According to the study of adsorption in HSE06 (starting from r2SCAN's structures), cubic vanadium monocarbide(100) has a HSE06-calculated oxygen adsorption energy ΔE_O of 0.631 eV.
According to the study of a defect (r2SCAN+rVV10, against HSE06's band edges), an interstitial sodium atom (Naᵢ) in ordered InAs₀.₇₅P₀.₂₅ in Pmm2, no. 25 has an E_f(defect) at E_F = (E_V + E_C)/2 for the most favorable chemical potentials of 0.19 eV and a midgap interstitial formation energy E_form relative to the elemental phase of -0.51 eV.
According to r2SCAN, Cd(C₅H₃O₂N₂)(N₃) in P2₁/c, no. 14 has an elongation ratio of the Wulff shape of 2.1, a flatness of the crystal's equilibrium form of 2.21, a dominant facet family's share of the equilibrium crystal shape (ECS) area of 59 % and a formation energy of a 5-nanometer particle of -0.121 eV atom⁻¹.
According to r2SCAN+rVV10, Y2Ni12As7 in P-6 has a ΔH_f of -0.6 eV atom⁻¹.